Simulation summary

When the (110) face of zinc-blende CdSe [#216] (8.6 Å film) is calculated with PBEsol, the electron affinity (EA) is 4.35 eV. Measurements on CdSe (P63mc) find an electron affinity of 4.95 eV (approximate value). We ran Stillinger-Weber (force field) on Hg2Cd2TeSSe2 [Pm] and found that its atomic volume is 28.6 Å³/atom. We ran SCAN on Sc$_{2}$AlGaO$_{6}$ [#8] and found that its calculated band gap E$_{g}$ is 4.49 eV. We ran SevenNet-0 (machine-learned potential) on Cd$_{2}$ZnTe$_{3}$ [#44] and found that its formation energy per atom is -0.48 eV/atom. We ran PW91 on a (0001) film of Ag (about 14 Å thick) and found that its electronic density of states near the Fermi level (within about 0.2 eV) is 0.304 states/eV per atom. We ran PBE0@PBE on the (11-20) face of GaAlN$_{2}$ [#156] (7.9 Å film) and found that its calculated band gap E$_{g}$ is 4.01 eV. We ran PBE+D3(BJ) on the (001) face of clinopyroxene MgGeO$_{3}$ [#15] (7.7 Å film) (remark: doubtful: it includes the strain energy of another functional's geometry) and found that its E$_{surf}$ is 1.56 J m-2. We ran PBEsol on the (10-10) face of wurtzite GaP [#186] (10.0 Å film) and found that its electron affinity (EA) is 3.89 eV. When GaP (cubic, F-43m) is measured, the electron affinity is 3.8 eV.